Task: estimate the DFT-PBE result for the rock-salt SnTe(110) surface (film thickness 13.6 Å).
Answer: mean distance to the nearest neighbour 3.016 Å, distance between the film's outermost nuclei 11.56 Å and shortest distance between two atoms 3.004 Å

Task: estimate the DFT-PBEsol result for the (10-10) surface of RuCu (R-3m) (4.5 Å film).
Answer: mean distance to the nearest neighbour 2.467 Å, distance between the film's outermost nuclei 3.951 Å and shortest distance between two atoms 2.415 Å

Task: estimate the DFT-PBE result for the Pb2Si(010) surface (Imm2) (film thickness 13.9 Å) (remark: doubtful: the cells may differ in a second way, such as a distortion that only some of them made, so their differences needn't come from the stated change).
Answer: mean distance to the nearest neighbour 2.748 Å, distance between the film's outermost nuclei 9.478 Å and shortest distance between two atoms 2.422 Å

Task: estimate the DFT-PBE result for the VMoN2(10-10) surface (P-3m1) (film thickness 9.7 Å).
Answer: mean distance to the nearest neighbour 2.042 Å, distance between the film's outermost nuclei 8.555 Å and shortest distance between two atoms 1.955 Å